r²SCAN predicts that Ba2Be3O5 in P-3c1 has a formation energy from the elements of -2.91 eV atom⁻¹.
r²SCAN gives trigonal Ac$_{7}$CoN$_{2}$ in P$\bar{3}$m1 a density of 8.29 g cm⁻³, a formation energy ΔE$_{cp}$ relative to the most competing phases of 46 meV/atom, a cohesive energy of 4.38 eV atom⁻¹ and a density of states at the Fermi level of 0.46 per eV per atom.
r²SCAN gives orthorhombic ZnInNTe in Pna2$_{1}$ a net spin moment of 0.00 μB per atom.
HSE06 predicts that KSb4F13 in I-4 has a calculated min. direct gap of 6.34 eV.